InZr3F15 in R-3c
functional: r2SCAN shifted to the HSE06 gap
absorption threshold for vertical transitions at α = 1 μm⁻¹: 7.99 eV
theoretical E_onset − Eg: 0.04 eV
absorption threshold for vertical transitions at α = 10 μm⁻¹: 8.31 eV
α_direct at λ = 589 nm: 0.00 per μm
ideal PCE at 0.5 μm absorber thickness (direct transitions only): 0.0 %

KBaNbS4 in Pnma
functional: r2SCAN+rVV10
average Bader charge of K: 0.85 e
average Bader charge of Ba: 1.53 e
average Bader charge of Nb: 1.91 e
average Bader charge of S: -1.07 e